Simulation summary

N on O's site in amorphous In-Ga-Zn oxide (In:Ga:Zn = 5:1:3), at an O site originally bonded to In at 2.07 Å, Zn at 2.15 Å, In at 2.23 Å, In at 2.34 Å; r2SCAN (remark: a learned potential made the glass; not checked against measurements, and a related check on crystals missed; one site in one model; may include the glass's own relaxation; in a larger cell the conduction band may take its electrons); transition level above valence band (+1/-1) 0.88 eV